First-principles data

compound & symmetry & system & theory & remark & result \\
\hline
the transition state for diffusion of O into the Sc-terminated ScSi(010) surface & - & axes c < a < b, the most weakly bound atom of an adsorbed layer of 10.3 O atoms/nm² (6 per cell), with the others left on the surface, between its most stable site on the surface and that up to 2.15 Å deep & rev-vdW-DF2 & rough, as the saddle is mainly a motion of other atoms; the saddle leads to a state with another adatom moved & vibrational frequency of O in the fixed host (lower of two modes across the path) 442 cm⁻¹; vibrational frequency of O in the fixed host (higher of two modes across the path) 567 cm⁻¹ \\
[La(C3H3O4)(H2O)8]²⁺(aq) ⇌ [La(C3H2O4)(H2O)8]⁺(aq) + H⁺(aq) & - & ligand, in any protonation state: malonate & PBE0-D3(BJ)/SMD//B3LYP-D4 with 12 explicit outer waters & the same calculation in ωB97M-V/SMD missed its lab check; the method's mean absolute error on like measurements is 2.2 log units & pKa at 25 °C -1.8 \\
hydroxylated monoclinic ZrO2 (-111) facet with 4.5 μ-OH groups per nm² & - & C atom (in C12H10Co2O6; bonded to H, C and 2 Co) of reacted dicobalt hexacarbonyl tert-butylacetylene (rearranged), θ = 0.75 nm⁻² & r2SCAN ΔSCF on r2SCAN+rVV10 geometries & its lab check passed, but had no case like this; other products may be lower & core-level C 1s binding energy (from the vacuum level of the adsorbate-free surface, calibrated to one measured line) 289.56 eV \\
F⁻ attack on a Si(OH)3-Ge(GeH3)3 cluster representing SiGe with Si–Ge bond rupture in aqueous medium & - & 3 additional explicit water molecules, 1 M etchant, associative mechanism & ωB97M-V/SMD//B3LYP-D4 & this method missed its lab check; ωB97M-V's barriers for Ge and SiGe are far above those from measured etch rates & gas-phase electronic part of the Gibbs energy barrier at 25 °C -138.6 kJ/mol; continuum solvation part of the Gibbs energy barrier at 25 °C 93.6 kJ/mol; zero-point part of the Gibbs energy barrier at 25 °C 17.3 kJ/mol; thermal enthalpy part of the Gibbs energy barrier at 25 °C -5.9 kJ/mol; entropic (-TΔS) part of the Gibbs energy barrier at 25 °C 71.7 kJ/mol \\
surface AlH(CH3)2 splitting into AlH(CH3) and CH3, all adsorbed, on Al/Ir-terminated IrAl(110) precovered with 9.8 F per nm² & - & A = 1.02 nm² & r2SCAN+rVV10//rev-vdW-DF2 & the same calculation in rev-vdW-DF2 missed its lab check on clean surfaces' barriers; the surface itself rearranges; the layer rearranges into a higher form than its reference, and a lower one may exist; an adsorbed state may be short-lived; it may split as it lands; the layer has a lower arrangement that the search missed; the saddle has no imaginary mode on a rigid slab; the search may have missed a lower arrangement of the layer; may include a further rebuilding of the surface & activation barrier from the adsorbed reactant 0.25 eV \\
Mo3Al & Pm-3n & Sn migration by the vacancy mechanism, on Mo's site, paired with a vacancy of Mo & PBEsol on r2SCAN geometries & not checked against measurements; an upper bound; activation energies built on it missed their lab check & migration barrier (along [010]) 4.09 eV; upper bound on the migration barrier (in all three dimensions) 4.32 eV; top of the highest hop in which the guest moves (above the lowest guest-vacancy pair) 2.57 eV \\
cubic TiN & Fm-3m & close-packed A-type step (square microfacet) on the Ti-terminated (111) surface, single-layer unreconstructed step on the (112) vicinal, terrace width 6.9 Å, second most stable termination in PBEsol at mid-range chemical potentials, lowest-CN site Ti (CN = 3), ΔN_N = +0.33 per period relative to the stoichiometric crystal and terraces & RPBE on rescaled PBEsol geometries & the same calculation in r2SCAN+rVV10 missed its lab check; the unreconstructed terrace may be unstable against steps & step formation energy per period (chemical potentials midway between the pure elements' limits) -446 meV; step formation energy per length (chemical potentials midway between the pure elements' limits) -147.5 meV/Å; step formation energy per period (Ti-rich, at pure Ti's chemical potential) 65 meV; step formation energy per period (N-rich, at pure N's chemical potential) -958 meV \\
amorphous phase of In-Ga-Zn-O with 2:1:3 cation stoichiometry & - & O atom (bonded to 2 In and 1 Zn; 3.71 Å from the defect) at an O vacancy (charge +2; the missing O was bonded to 2 In and 1 Zn; nearest metals Zn at 2.3 Å, In at 2.3 Å, In at 2.8 Å, In at 3.1 Å and In at 3.2 Å) & HSE06 on r2SCAN geometries & such values missed their lab check; a learned potential made the glass & quadrupole coupling C_Q of ¹⁷O 4.18 MHz \\
reaction MoHCp(CO)3* → MoH(CO)3* + (Cp)* on Mo(110) precovered with 1.7 (Cp) per nm² & - & A = 1.75 nm² & optB88-vdW//rev-vdW-DF2 & the same calculation in rev-vdW-DF2 missed its lab check on clean surfaces' barriers; only an estimate, as no saddle converged & energy of the transition state relative to the gas-phase reactant -2.62 eV \\
ZrN (100) surface, bare before adsorption, with 4.8 × 10¹⁴ H atoms/cm² adsorbed & - & cell area 0.84 nm² & r2SCAN+rVV10 & a rebuilt layer, which a real surface needn't reach; from a provisional projection & mean ICOHP of the intact back bonds to N before the modification (surface Zr bonded to 1 H of the added atoms) -3.69 eV; mean ICOHP of the intact back bonds to N after the modification (surface Zr bonded to 1 H of the added atoms) -3.57 eV \\
HfSi(210) surface reaction SiHI3* → SiI3* + H* (Si-terminated slab, cell edges b < c < a) & - & - & rev-vdW-DF2 & not checked against measurements; an adsorbate has partly split & reaction energy (each species adsorbed separately) -0.40 eV \\
HBr-modified monoclinic HfO2(-111) (0.8 HBr/nm², starting from the bare surface) & - & recoil ejection of HfBr from the surface, whole-group outward normal kick of HfBr (shared ligands counted), surface bonds 6 Hf-O + 2 Br-Hf, Hf depth 2.03 Å below the highest atom, 1.31 nm² cell at 0 K & DFT (r2SCAN) & - & mean Bader charge of the O bonded to it (before the kick) -1.29 e \\
MFM capacitor at 0 V (ferroelectric: Pca21 Hf0.5Zr0.5O2 (111), both electrodes: Pt (111)) & - & 6 cation planes thick, ordered alloy, fcc Pt strained to fit the film, abrupt single-domain model, polarization counted from cubic fluorite, with Al in place of all the outermost cations and 1/2 O removed for each outermost cation at its top interface, polarized toward the top interface & RPBE on r2SCAN+rVV10 geometries & the same calculation in HSE06 missed its lab check; an electrode reconstructed & electron barrier (interface that the polarization points away from) 2.20 eV; electron barrier (interface that the polarization points toward) 2.64 eV; hole barrier (interface that the polarization points away from) 1.96 eV; hole barrier (interface that the polarization points toward) 1.51 eV \\
single indium atom adsorbed on a suspended GaS monolayer & - & - & dielectric-dependent range-separated hybrid r2SCAN & - & most stable charge with Fermi level in mid gap 1 e; highest stable charge 1 e; lowest stable charge -1 e \\
hexagonal TiB2 & P6/mmm & Ta solute, chemical potentials bounded by the elemental phases or spontaneous vacancy formation, competing compounds not considered & PBEsol on r2SCAN geometries & the same calculation in r2SCAN missed its lab check; may not be converged with the cell's size; this route is in doubt & equilibrium activation energy of diffusion by Ti vacancies, from its most stable site (Ti-rich) 13.09 eV; equilibrium activation energy of diffusion by Ti vacancies, from its most stable site (B-rich) 9.70 eV \\
SiO2 on Si0.75Ge0.25(110) strained to the silicon lattice & - & Si dangling bond (backed by three Si, a centre of the Pb family) near the interface, 0.9 Å into the Si0.75Ge0.25 from interface 1, total charge -1, reaction: Si-H + H in a bond of the channel → bare Si + H2 & DFT (r2SCAN) & one path at one site in one model; the bonds that change differ from those named; the same calculation in HSE06 missed its lab check & energy of the initial state relative to the neutral dangling bond alone, H2 in the gas and an electron at the conduction edge of Si0.75Ge0.25 0.06 eV; energy of the transition state relative to the neutral dangling bond alone, H2 in the gas and an electron at the conduction edge of Si0.75Ge0.25 0.73 eV; energy of the final state relative to the neutral dangling bond alone, H2 in the gas and an electron at the conduction edge of Si0.75Ge0.25 -0.15 eV \\
B1 MgO & - & Fe interstitial defect, in the lowest-energy configuration along its migration path & DFT (r2SCAN) & a rival form or path lies close; not checked against measurements & relaxation volume (charge 0) 27.6 Å³ \\
reaction Ni(Me-amd)2* → Ni(CH3NC(CH3)NCH2)(Me-amd)* + H* on Al/Ni-terminated NiAl(110) precovered with 2.4 Me-amd per nm² & - & 1.64 nm² cell, Me-amd: N,N'-dimethylacetamidinate & r2SCAN+rVV10//rev-vdW-DF2 & the same calculation in rev-vdW-DF2 missed its lab check on clean surfaces' barriers; it binds differently on the clean surface & energy of the transition state less that on the clean surface, both relative to the gas 1.59 eV \\
a free-standing (210) film of 4 cation layers cut from brookite (Pbca) TiO2 & - & indexed on a 9.2 × 5.4 × 5.1 Å cell, with 4 HF taken up on each face per 73 Å² cell & r2SCAN+rVV10 & not checked against measurements & spacing between cation layers 1 and 2 (counted from the surface, mean of both faces) 3.510 Å; spacing between cation layers 2 and 3 (counted from the surface, mean of both faces) 3.516 Å \\
HfZrO4 & Pc & C on O's site next to Si on Hf's site, polar orthorhombic phase, Hf and Zr in alternate (001) planes, charge +1, spin 1/2, on the O site with 2 Hf and 1 Zr at a mean 2.11 Å, about C1 symmetry, nucleus: O with 2 Zr at 2.02 to 2.16 Å and 1 Hf at 2.08 Å, 2.78 Å from the atom with the most spin & r2SCAN on HSE06 geometries & - & quadrupole coupling eQVzz/h of ¹⁷O 1.40 MHz; net spin on the atom (in its Voronoi cell) 0.025 electrons \\
unfunctionalized hexagonal La2O3(0001) & - & reaction La* + CH3COOH(g) → La(CH3COO)* + H* (on O) at a top La atom (originally bonded to 6 O), cell area 1.20 nm² & ωB97M-V//r2SCAN+rVV10 & not checked against measurements & reaction energy of the ligand's uptake -1.97 eV \\
a single Ni adatom on monolayer WS2 & - & - & rev-vdW-DF2 & the same calculation in r2SCAN+rVV10 missed its lab check on barriers & hopping diffusion barrier in the easiest direction 0.885 eV \\
zincblende GaAs & F-43m & pair made of Si at the As position and the As vacancy, charge +1, spin 1/2, about Cs symmetry, nucleus: As with 4 Ga at 2.45 to 2.48 Å, 2.45 Å from the atom with the most spin & DD-PBE0 on HSE06 geometries & this charge is never the stable one; the isotropic part lacks core polarization & isotropic ⁷⁵As hyperfine coupling a 24.7 MHz; axial ⁷⁵As hyperfine coupling b (A∥ = a + 2b) 12.1 MHz \\
interstitial O near the interface of amorphous Al2O3 on amorphous InGaZn4O7 & - & 0.7 Å into the amorphous Al2O3 from interface 1, bonded to 1 Al + 3 Zn at charge +1, bonded to 1 Al + 1 Ga + 1 Zn at charge -2 & hybrid DFT (HSE06) & one site in one model; the defect moves or rebonds away from this site; its depth differs with its charge & net spin moment (charge state +1) 1 μB; length of the O atom's shortest bond, to Al (charge state +1) 1.803 Å; intrinsic atomic orbital (IAO) charge of the O atom (charge state +1) -1.17 e; largest Hirshfeld spin of one atom, on O (charge state +1) 0.52 μB \\
cubic Ni3Si & Pm-3m & Cl bound to the Si vacancy, Cl coordinated by 12 Ni & DFT (r2SCAN) & - & Bader charge of Cl -0.58 e; Bader volume of Cl 13.9 Å³ \\
V_O with added H near the a-HfO2/a-InGaZnO4 interface & - & 0.8 Å from interface 1 on the amorphous InGaZnO4 side & TASK & one site in one model; shallow levels aren't counted; the passivant doesn't stay bonded at the defect; includes a wider rearrangement of the stack & stable charge with the Fermi level at the VBM of amorphous InGaZnO4 3 e; stable charge with the Fermi level at the CBM of amorphous InGaZnO4 1 e \\
Si–Si bond rupture in aqueous medium with OH⁻ as the etching species (silicon represented by the cluster SiF3–SiH2F) & - & 3 additional explicit water molecules, 1 M etchant, associative mechanism & PBE0-D3(BJ)/SMD//B3LYP-D4 & this method missed its lab check; no saddle was found, so a constrained structure stands in for it & Gibbs energy of the first transition state relative to the separated reactants (Si-O forms, 25 °C) 34.1 kJ/mol \\
amorphous Ga-Zn oxide (Ga:Zn = 1:2) & - & O atom (bonded to 1 Ga and 2 Zn at 1.81 to 1.90 Å) (the higher in coupling of 2 such), defect-free, quenched sample 7 & r2SCAN with semicore states & such values missed their lab check; a learned potential made the glass & quadrupole coupling C_Q of ¹⁷O 5.12 MHz \\
indium gallium oxide (amorphous, 1 In per 2 Ga) & - & In atom (neighbours O at 2.12, 2.14, 2.15, 2.15 and 2.18 Å; nearest metal Ga at 2.99 Å; 4.32 Å from the defect) at an O vacancy holding one H (charge 0; as H on metal; the missing O was bonded to 1 In and 2 Ga; nearest metals Ga at 1.8 Å, In at 2.2 Å, Ga at 2.3 Å, Ga at 3.3 Å and Ga at 3.7 Å) & LAK on r2SCAN geometries & a learned potential made the glass; this form is never the stable one in HSE06 & net s spin on the atom (in its PAW sphere) 0.006 electrons; net p spin on the atom (in its PAW sphere) 0.003 electrons; net d spin on the atom (in its PAW sphere) 0.001 electrons \\
gas-phase dissociative electron attachment e⁻ + ZnH(NHtBu) → Zn(NHtBu) + H⁻ & - & - & CCSD(T)//ωB97X-D3(BJ) & not checked against measurements & thermochemical threshold energy at 0 K 2.79 eV \\
gaseous SiCl2(OH)2 & - & name: dichlorodihydroxysilane & G0W0@ωB97X-D3(BJ)//ωB97X-D3(BJ) & - & binding energy of occupied level 7 (counted from the highest, with levels of like energy grouped) 14.1 eV; binding energy of occupied level 8 (counted from the highest, with levels of like energy grouped) 14.7 eV; binding energy of occupied level 9 (counted from the highest, with levels of like energy grouped) 15.4 eV; binding energy of occupied level 10 (counted from the highest, with levels of like energy grouped) 16.8 eV; binding energy of occupied level 11 (counted from the highest, with levels of like energy grouped) 18.1 eV \\
amorphous phase of In-Ga-Zn-O with 5:1:3 cation stoichiometry & - & O atom (bonded to 2 In and 1 Zn at 1.84 to 2.12 Å), defect-free, melt-quenched sample 6 & LAK on r2SCAN geometries & such values missed their lab check; a learned potential made the glass & quadrupole coupling C_Q of ¹⁷O 4.74 MHz \\